Computed values

compound	space group	system	theory	remark	result
monoclinic GaAl7N8	No. 8	Pb replacing Ga (Pb_Ga), an ordered alloy	r²SCAN with HSE06 band edges	this method missed its lab check	most positive thermodynamically stable charge state 1 e; minimum stable charge q_min -1 e
H-covered Si(001)-2×1, strained by +1.5% in its plane	-	neutral S atom on Si's site, 2.44 nm² cell	HSE06-D3(BJ)//r²SCAN+rVV10	r2SCAN+rVV10 missed its lab check; includes a rearrangement of the surface; may include the trapping of the dopant's carrier	ΔE_seg (L9 → L1, surface layer), <0 favourable -0.68 eV; layer-9-to-layer-3 segregation energy, inter-row position, negative values favour segregation 0.05 eV; E_seg(9→3), site below a dimer row, negative = favourable -0.40 eV
Si(001)-(2×1):H surface (termination intact outside the sites involved)	-	band of the antisymmetric Ge-H stretch of GeH3 bonded to Ge (2 modes per cell) at the reacting site after the step Ge2H6(g) → Ge2H5* + H* (at the two atoms of one dimer (bare Si and bare Ge)), 2.4 nm² cell	r²SCAN+rVV10	the product may have lower forms	mean length of the bonds involved in the stretch 1.529 angstrom; Cartesian interatomic force constant along the bond 15.8 eV/Å²
[WO(C6H6O7)(OH)(H2O)] in water	-	octahedral, doublet, ligand bound by 1 alcohol OH and 2 carboxyl O, protonated at carboxyl O and coordinated alcohol O; ligand, in any protonation state: citrate	ωB97M-V/SMD//B3LYP-D4 with 12 explicit outer waters	-	total IAO charge of the explicit outer hydration shell 0.26 e